Simulation summary

Formula	Space group	System	Method	Remark	Result
tetragonal Hf₂CN	P4/nmm	(110) face, 4.6 Å thick film	r²SCAN+SOC	doubtful	density of electronic states g(E) within roughly 0.2 eV on either side of the Fermi level 0.335 states/eV per atom
tetragonal YFeIrSi₂	I-4m2	(100) face, 8.0 Å thick film	HSE06 hybrid DFT	-	net magnetization 0.48 μ_B/atom
rhombohedral RbDyO₂	R-3m	-	HSE06 hybrid DFT	-	net magnetization 1.25 μ_B/atom
tetragonal Sc₂Pd₂Sn	P4/mbm	-	SevenNet-0 (machine-learned potential)	-	average volume per atom 19.4 Å³/atom
Mo4S5Se2Te	-	sheet	DFT (PBEsol)	-	calculated largest gap near EF 1.651 eV; calculated HOMO-LUMO energy gap ΔEHL 1.651 eV
monoclinic Mg₅Ga₂	C2/c	(001) face, 6.8 Å thick film	HSE06 hybrid DFT	doubtful: it includes the strain energy of another functional's geometry	specific surface energy 0.77 J m⁻²
MgHgS₂	-	(010) film, around 9 Å in thickness, indices relative to the ordered structure's axes	HSE06 hybrid DFT	-	CBM depth below vacuum 3.98 eV
Pt3Si	Pnma	(100) surface, 5.5 Å film	r²SCAN+rVV10	-	density of electronic states g(E) within roughly 0.2 eV on either side of the Fermi level 0.665 states/eV per atom
orthorhombic CaZn₂GaAl	Imm2	(100) face, 6.1 Å thick film	DFT (PBEsol)	-	electron work function 3.80 eV
orthorhombic NbW₂Mo₃	Cmmm	(100) face, 9.0 Å thick film	r²SCAN+SOC	-	density of electronic states g(E) within roughly 0.2 eV on either side of the Fermi level 0.671 states/eV per atom
tetragonal Ru₂CoNi₂Al₅	P4/mmm	(110) face, 4.2 Å thick film	r2SCAN meta-GGA	-	calculated energy gap 0.00 eV
orthorhombic W₃MoC₄	Imm2	(100) face, 5.8 Å thick film	r²SCAN+SOC	-	calculated energy gap 0.00 eV
Pb₃Sn₂Se₅	-	(010) film, ~9 Å thick ({100} of the parent cubic lattice), outermost Sn replaced by Ge	HSE12+SOC	-	ionization energy 4.75 eV
tetragonal La₄HfAs₅	I4	(110) face, 13.3 Å thick film	r²SCAN+SOC	doubtful: it includes the strain energy of another functional's geometry	specific surface energy 0.99 J m⁻²
tetragonal Zr₂TaGe₂	P4/mbm	(100) face, 10.4 Å thick film	MS-PBEl	-	calculated energy gap 0.00 eV
La2SnO5	Pbam	(100) surface, 9.8 Å film	r2SCAN meta-GGA	-	CBM depth below vacuum 3.26 eV